Simulation summary

| crystal | symmetry | theory | result |
|---|---|---|---|
| AlPtIrSc | F-43m | r2SCAN | Sc 3d orbital occupancy per atom 1.9; occupied Sc 3d band centre relative to EF -3.50 eV; Ir 5d orbital occupancy per atom 8.1; occupied Ir 5d band centre relative to EF -3.17 eV; Pt 5d orbital occupancy per atom 9.0; occupied Pt 5d band centre relative to EF -4.25 eV |
| Ga4CuPd3Y2 | P-4m2 | r2SCAN | Y 4d orbital occupancy per atom 1.9; occupied Y 4d band centre relative to EF -2.35 eV; Pd 4d orbital occupancy per atom 9.2; occupied Pd 4d band centre relative to EF -3.63 eV; Cu 3d orbital occupancy per atom 9.7; occupied Cu 3d band centre relative to EF -3.17 eV |
| SnAg5Sc6 | Immm | r2SCAN | Sn 5p orbital occupancy per atom 3.5; occupied Sn 5p band centre relative to EF -2.76 eV |
| CoAgCsCl4 | P21/m | r2SCAN+U+rVV10 | Cl 3p orbital occupancy per atom 5.6; barycentre of the filled part of the Cl 3p band referenced to the valence band edge Ev -2.36 eV |
| Li2CdHfF8 | I-4 | r2SCAN | Cd 4d orbital occupancy per atom 10; barycentre of the filled part of the Cd 4d band referenced to the valence band edge Ev -4.23 eV; Hf 5d orbital occupancy per atom 1.4; barycentre of the filled part of the Hf 5d band referenced to the valence band edge Ev -2.78 eV; F 2p orbital occupancy per atom 5.7; barycentre of the filled part of the F 2p band referenced to the valence band edge Ev -1.55 eV |
| K2MoOCl5 | Pnma | r2SCAN+U+rVV10 | Cl 3p orbital occupancy per atom 5.5; barycentre of the filled part of the Cl 3p band referenced to the valence band edge Ev -1.59 eV |
| Mn5Co6Ga | Cmmm | r2SCAN | Ga 4p orbital occupancy per atom 2.8; occupied Ga 4p band centre relative to EF -3.68 eV |
| Ti2Co3Sn | P-3m1 | r2SCAN | Sn 5p orbital occupancy per atom 3.3; occupied Sn 5p band centre relative to EF -4.16 eV |
| C15H16N2O3 | P-1 | r2SCAN+rVV10 | C 2p orbital occupancy per atom 2.7; barycentre of the filled part of the C 2p band referenced to the valence band edge Ev -4.86 eV; H 1s orbital occupancy per atom 0.6; barycentre of the filled part of the H 1s band referenced to the valence band edge Ev -6.07 eV; O 2p orbital occupancy per atom 4.5; barycentre of the filled part of the O 2p band referenced to the valence band edge Ev -3.32 eV |
| AuMg2Ac | Cmcm | r2SCAN | Ac 6d orbital occupancy per atom 2.9; occupied Ac 6d band centre relative to EF -1.99 eV; Ac 5f orbital occupancy per atom 0.5; occupied Ac 5f band centre relative to EF -2.05 eV; Au 5d orbital occupancy per atom 9.6; occupied Au 5d band centre relative to EF -5.19 eV |
| Sm5Ga3 | P4/ncc | r2SCAN | Sm 5d orbital occupancy per atom 2.1; occupied Sm 5d band centre relative to EF -1.38 eV; Ga 4s orbital occupancy per atom 1.2; occupied Ga 4s band centre relative to EF -6.05 eV; Ga 4p orbital occupancy per atom 2.4; occupied Ga 4p band centre relative to EF -1.47 eV |
| MnY7Br12 | R-3 | r2SCAN+rVV10 | Y 4d orbital occupancy per atom 1.8; barycentre of the filled part of the Y 4d band referenced to the valence band edge Ev -2.82 eV; Mn 3d orbital occupancy per atom 5.6; barycentre of the filled part of the Mn 3d band referenced to the valence band edge Ev -2.44 eV; Br 4p orbital occupancy per atom 5.4; barycentre of the filled part of the Br 4p band referenced to the valence band edge Ev -5.22 eV |
| MnRhTiTe4 | P1 | r2SCAN | Mn 3d orbital occupancy per atom 5.4; occupied Mn 3d band centre relative to EF -3.82 eV; Rh 4d orbital occupancy per atom 8.3; occupied Rh 4d band centre relative to EF -2.94 eV; Ti 3d orbital occupancy per atom 2.9; occupied Ti 3d band centre relative to EF -2.22 eV |
| K7O2BrCl2 | I4/mmm | r2SCAN+rVV10 | Cl 3p orbital occupancy per atom 5.8; barycentre of the filled part of the Cl 3p band referenced to the valence band edge Ev -4.36 eV |
| HgRb6S4 | P63mc | r2SCAN+rVV10 | Rb 4p orbital occupancy per atom 6.0; barycentre of the filled part of the Rb 4p band referenced to the valence band edge Ev -10.62 eV; Hg 5d orbital occupancy per atom 10; barycentre of the filled part of the Hg 5d band referenced to the valence band edge Ev -5.59 eV; S 3p orbital occupancy per atom 5.3; barycentre of the filled part of the S 3p band referenced to the valence band edge Ev -0.67 eV |
| Ni6MgSi6 | P6/mmm | r2SCAN | Ni 3d orbital occupancy per atom 8.9; occupied Ni 3d band centre relative to EF -2.92 eV; Si 3p orbital occupancy per atom 3.0; occupied Si 3p band centre relative to EF -5.00 eV |